DFT results

OsAl in #221, freestanding 1.05-nm-thick (100)-oriented thin film, 7 atomic layers, Al-terminated on both sides, T = 300 K, transport along [010] by RPBE on rescaled r2SCAN geometries (remark: not checked against measurements) → ballistic conductance per width 12.2 G₀/nm, ballistic conductance per cross-sectional area 0.890 ×10¹⁵ S/m², ratio to the bulk's ballistic conductance per area 0.722, ratio to the bulk's conductivity (at the same constant relaxation time) 0.537